Formula & Space group & System & Functional & net spin moment [μB/atom] \\
\hline
LiCrPO4 & I-4 & - & GGA-PBEsol & 0.6 \\
MnNi$_{2}$Zn & #47 & applied [010]–[100] shear of +3% & PBE+rVV10L & 1.1 \\
CuFeV4O12 & P-1 & +1% uniaxial strain along [100] & DFT-LDA & 0.3 \\
TiWAl$_{4}$ & #22 & - & GGA-PBEsol & 0.0 \\